DFT results

We ran DFT (PBEsol) on Mg substituting for Pb in galena (PbS) [Fm-3m] (1 in 16) and found that its calculated energy separation between the highest filled and lowest empty states is 0.169 eV.

When Ga substituting for Ni in wolframite-type NiMoO4 [P2/c] (1 in 4) is calculated with DFT (PBEsol) (remark: not the ground state), the calculated energy separation between the highest filled and lowest empty states is 0.000 eV.

We ran DFT (PBEsol) on yttrium incorporated on the lutetium sublattice in double perovskite Sr2LuBiO6 (on 1 of 4 sublattice sites) and found that its calculated energy separation between the highest filled and lowest empty states is 1.995 eV.

We ran sX-LDA on Mo substituting for Sb (site 4 of 4) in Sb4Te3 [C2/m] (1 in 24) and found that its calculated energy separation between the highest filled and lowest empty states is 0.023 eV, its net μ_spin per cell is 2.987 μ_B and its largest on-site spin moment is 2.773 μ_B.